First-principles data

- TiNb4CN4 [C2/m], neutral Nb vacancy (next to 2 C and 4 N), 30-atom cell: GGA-PBE density of states within about 0.4 eV of the Fermi level 0.380 states/eV per atom